- the aqueous cleavage of the Al-O bond of Al(OH)F(H2O)-OAl(OH)2(H2O) (a cluster model of Al2O3) by HF, 3 further explicit waters, etchant at 1 mol/L, a path on which the metal first binds the new group: r²SCAN-D4/SMD//B3LYP-D4 (remark: this method missed its lab check; includes the metal's uptake of water; the metal may hold too few waters; forms with a further bridge, which can be much lower, were left out) free energy of the pre-reaction complex with respect to the isolated reactants at 25 °C -47.1 kJ/mol, G(TS1) − G(separated reactants) for Al–F bond formation with H transfer at 25 °C 13.1 kJ/mol, ΔG(INT) relative to isolated reactants (bond unbroken, new metal-bound group other than H₂O, T = 25 °C) -75.6 kJ/mol, Gibbs energy at 25 °C of the second transition state, where the aluminum–oxygen bond breaks, referenced to infinitely separated reactants -29.7 kJ/mol, free energy of the product complex with respect to the isolated reactants at 25 °C -61.4 kJ/mol
- monoclinic HfO₂, defect pair of a substitutional sulfur impurity at the oxygen site and interstitial nitrogen, charge -3, on the O site with 3 Hf at 2.04 to 2.14 Å, atom: S with 3 Hf at 2.32 to 2.51 Å and 6 O at 2.66 to 2.95 Å, part of the defect: PBEsol ΔSCF on r²SCAN geometries (remark: such values missed their lab check, which had only other elements) S 2p core-level binding energy shift relative to substitutional S on the O site in charge state 0 -0.70 eV
- the reaction MoBr* → Mo* + Br* on Si-terminated tetragonal MoSi2(112) precovered with 12.1 O per nm², 1.24 nm² cell: r²SCAN+rVV10//rev-vdW-DF2 (remark: the same calculation in rev-vdW-DF2 missed its lab check on clean surfaces' barriers; the surface itself rearranges; the layer rearranges into a higher form than its reference, and a lower one may exist; an adsorbed atom has sunk below the surface; the layer has a lower arrangement that the search missed; may include a further rebuilding of the surface) reverse barrier referenced to the products adsorbed separately 0.35 eV
- isolated Ba⁰–W⁰ atom pair, most stable electronic state found within the spin-unrestricted approach: scalar-relativistic r²SCAN N↑ − N↓ at 2.4 Å separation 4
- HF-induced B–O bond rupture in aqueous solution for the borosilicate glass model B(OH)F-OSi(OH)₃, microsolvated by 3 extra waters, 1 mol/L etchant, associative route: ωB97M-V/SMD//B3LYP-D4 (remark: this method missed its lab check) free energy of the pre-reaction complex with respect to the isolated reactants at 25 °C 21.4 kJ/mol, G(TS1) − G(separated reactants) for B–F bond formation with H transfer at 25 °C 32.9 kJ/mol, G_rel of the 1st intermediate (adduct, T = 25 °C, referenced to separated reactants) -9.2 kJ/mol, Gibbs free energy change from the separated reactants to the second intermediate, an adduct, at 25 °C 8.2 kJ/mol, Gibbs energy ΔG of the B–O bond-breaking transition state TS3 at 25 °C referenced to infinitely separated reactants 24.9 kJ/mol, free energy of the product complex with respect to the isolated reactants at 25 °C 2.6 kJ/mol
- hexagonal La2O3 in P-3m1, vacancy of La, net spin 1 μB at charge -2 and 0 μB at charge -3: r²SCAN (remark: one charge is never the lowest (negative U); such energies were too low in their lab check) Eem for electron capture at q = -2 (vertical, if radiative) 2.65 eV
- gas-phase ion-pair formation e⁻ + Fe(CO)4(OH2) → Fe(CO)3(OH2)⁻ (as loosely held pieces) + CO⁺ + e⁻: PBE0-D3(BJ)//ωB97X-D3(BJ) (remark: not checked against measurements; the double hybrid and the other functionals disagree; a ground state's spin is unsure) thermochemical threshold at 0 K 13.81 eV
- SiO₂ on (111) silicon, Si dangling bond (backed by three O) (charge +1; 4.5 Å into the amorphous SiO2 from the interface; nearest its centre are Si at 0.0 Å, O at 1.6 Å and O at 1.6 Å) in a stack: PBEsol on HSE06 geometries (remark: atoms' shifts narrowly missed their lab check; one small model of the interface) change in O 1s binding energy on introducing the defect (initial-state model, single atom, lower in value of 2 kinds of site 4.0 Å from the defect centre) 0.63 eV, defect-induced initial-state O 1s binding-energy shift for one atom 4.0 Å from the defect center (higher-valued of 2 site types at that distance) 0.82 eV
- cleavage of the Si–O bond by aqueous NH₂O⁻ in the Si(OH)F₂-OSiH₃ cluster model of SiO₂, microsolvated by 3 extra waters, 1 mol/L etchant, associative route: B3LYP-D4/C-PCM (remark: this method missed its lab check) free energy difference at 25 °C between the two points that fix the ωB97M-V barrier (upper minus lower) 74.5 kJ/mol
- intermediate in the aqueous cleavage of the Si-H bond of Si(GeH3)(SiH3)2-H (a cluster model of SiGe) by water, 3 further explicit waters, in pure water, associative path; at this point: adduct: B3LYP-D4/C-PCM length of the Si–H bond to the leaving group 1.486 Å, length of the new Si-O bond 1.797 Å, angle between the newly formed bond and the leaving-group bond 97 °
- Ge(110)-Cl surface, reaction SiCl2(g) + Cl* → SiCl3* (insertion in a surface bond) at a surface Ge atom, cell cross-section 1.36 nm² parallel to the surface: transition-state theory on HSE06-D3(BJ)//r²SCAN+rVV10 (remark: not checked against measurements; includes the strain of a crowded layer) log10 r (r in s⁻¹ per free site), from the gas phase at 1 Torr and 300 °C -0.2, log10 r (r in s⁻¹ per free site), from the gas phase at 1 Torr and 400 °C 0.1, log10 r (r in s⁻¹ per free site), from the gas phase at 1 Torr and 500 °C 0.3, base-10 logarithm of the rate constant (s⁻¹) at 300 °C, with the adsorbed state as the initial state 7.1, base-10 logarithm of the rate constant (s⁻¹) at 400 °C, with the adsorbed state as the initial state 7.8, base-10 logarithm of the rate constant (s⁻¹) at 500 °C, with the adsorbed state as the initial state 8.2
- aqueous [MoCl3(OH)(H2O)2]⁻, octahedral, quartet: ωB97M-V/SMD//B3LYP-D4 with no outer waters WBI_min(Mo–Cl) 0.51, max. WBI(Mo–Cl) 0.58, molybdenum–hydroxo Wiberg bond order (WBO) 0.65, smallest WBI between Mo and a coordinated water molecule 0.24, largest Mo–O(water) Wiberg bond index 0.26
- tetragonal polymorph of HfO₂ (P42/nmc) with silicon replacing 12.5% of the host cations, fully relaxed, single Hf₂₈Si₄O₆₄ SQS: HSE06 (remark: not checked against measurements; the tetragonal cell is distorted, and is tetragonal only on average; the cell is held, and may deform if free) one third of the trace of the optical dielectric tensor 4.23
- Al(N(CH3)3) adsorbed on Ru(0001): rev-vdW-DF2 (remark: this method missed its lab check) formation energy relative to Al(s), CH₄(g), NH₃(g) and H₂(g) 0.19 eV
- cyclo[CH(SiH)CHCHCHCH](a) → cyclo[CH(Si)CHCHCHCH](a) + H(a) step on a NbSi₂(101̄2) slab with Si termination: r²SCAN+rVV10//rev-vdW-DF2 (remark: the same calculation in rev-vdW-DF2 missed its lab check) activation energy (Ea) relative to the adsorbed reactant state 0.02 eV
- amorphous In-Ga-Zn oxide (In:Ga:Zn = 2:1:1), O atom (bonded to 2 In and 1 Zn; 3.35 Å from the defect) at an O vacancy (charge 0; the missing O was bonded to 1 In, 1 Ga and 1 Zn; nearest metals Ga at 1.5 Å, In at 1.9 Å, Zn at 2.5 Å, Ga at 3.4 Å and Zn at 3.5 Å): LAK on r²SCAN geometries (remark: such values missed their lab check; a learned potential made the glass) ¹⁷O quadrupolar coupling constant C_Q 4.87 MHz